Calculated properties

1. the reaction Al(CH3CH(CH2)CH3)3Cl* → Al(CH3CH(CH2)CH3)2Cl* + CH3CH(CH2)CH3* on Al/Rh-terminated RhAl(110): harmonic transition-state theory on RPBE//rev-vdW-DF2 200 °C forward rate constant, log10(k/s⁻¹) 8.3, 300 °C forward rate constant, log10(k/s⁻¹) 9.2, 400 °C forward rate constant, log10(k/s⁻¹) 9.8
2. HCOO(ads) → HCO(ads) + O(ads) on the Ru(0001) surface: harmonic transition-state theory on optB88-vdW//rev-vdW-DF2 (remark: the same calculation in rev-vdW-DF2 missed its lab check on barriers) 200 °C forward rate constant, log10(k/s⁻¹) 2.8, 300 °C forward rate constant, log10(k/s⁻¹) 4.5, 400 °C forward rate constant, log10(k/s⁻¹) 5.7, log10 of the reverse rate coefficient in s⁻¹ per surface site at 300 °C, for unit coverages of the reacting species 3.4
3. decomposition of adsorbed CH3CH to adsorbed CH3 and adsorbed CH on the Cu(111) surface: harmonic transition-state theory on RPBE//rev-vdW-DF2 200 °C forward rate constant, log10(k/s⁻¹) -1.9, 300 °C forward rate constant, log10(k/s⁻¹) 0.6, 400 °C forward rate constant, log10(k/s⁻¹) 2.4, log10 of the reverse rate coefficient in s⁻¹ per surface site at 300 °C, for unit coverages of the reacting species 8.3
4. the reaction SiIOC(CH3)(CHC(CH3)(O))* → SiOC(CH3)(CHC(CH3)(O))* + I* on Si-terminated IrSi(011) (axes b < a < c): harmonic transition-state theory on optB88-vdW//rev-vdW-DF2 (remark: the same calculation in rev-vdW-DF2 missed its lab check on barriers) 200 °C forward rate constant, log10(k/s⁻¹) 5.9, 300 °C forward rate constant, log10(k/s⁻¹) 7.1, 400 °C forward rate constant, log10(k/s⁻¹) 7.9, log10 of the reverse rate coefficient in s⁻¹ per surface site at 300 °C, for unit coverages of the reacting species 9.8
5. reaction AlH3(N(CH3)3)* → AlH2(N(CH3)3)* + H* on Al/Ni-terminated NiAl(110) precovered with 2.4 acac per nm², 1.64 nm² cell, acac: acetylacetonate: harmonic transition-state theory on r2SCAN+rVV10//rev-vdW-DF2 (remark: the same calculation in rev-vdW-DF2 missed its lab check on clean surfaces' barriers; may be too fast, as any rise to the separated fragments isn't counted) 200 °C forward rate constant, log10(k/s⁻¹) 11.2, 300 °C forward rate constant, log10(k/s⁻¹) 11.6, 400 °C forward rate constant, log10(k/s⁻¹) 11.9, log10 of the unblocked reaction probability per gas-surface encounter at 300 °C (no blocking by the layer) 0.0
6. the reaction SiH2N(CH3)2* → SiHN(CH3)2* + H* on Si/Ti-terminated C54-TiSi2(131) (axes a < b < c): harmonic transition-state theory on r2SCAN+rVV10//rev-vdW-DF2 (remark: the same calculation in rev-vdW-DF2 missed its lab check on barriers) 200 °C forward rate constant, log10(k/s⁻¹) 5.3, 300 °C forward rate constant, log10(k/s⁻¹) 6.8, 400 °C forward rate constant, log10(k/s⁻¹) 7.9, log10 of the reverse rate coefficient in s⁻¹ per surface site at 300 °C, for unit coverages of the reacting species 6.3
7. reaction Mo((CH3)3CN)2(N(CH3)2)2* → Mo(CH3C(CH2)(CH3)N)((CH3)3CN)(N(CH3)2)2* + H* on Mo(110) precovered with 1.1 (CH3)3CN per nm², slab area 1.75 × 10⁻¹⁴ cm² per cell: harmonic transition-state theory on RPBE//rev-vdW-DF2 (remark: an adsorbed state may be short-lived; may be too fast, as any rise to the separated fragments isn't counted; the reactant is unbound in this method, so this means little) 200 °C forward rate constant, log10(k/s⁻¹) 4.0, 300 °C forward rate constant, log10(k/s⁻¹) 5.6, 400 °C forward rate constant, log10(k/s⁻¹) 6.7
8. CHNCH* → HCN* + CH* on Al/Ir-terminated IrAl(110): harmonic transition-state theory on rev-vdW-DF2 (remark: this method missed its lab check on barriers) 200 °C forward rate constant, log10(k/s⁻¹) -1.6, 300 °C forward rate constant, log10(k/s⁻¹) 1.0, 400 °C forward rate constant, log10(k/s⁻¹) 2.8, log10 of the reverse rate coefficient in s⁻¹ per surface site at 300 °C, for unit coverages of the reacting species 3.7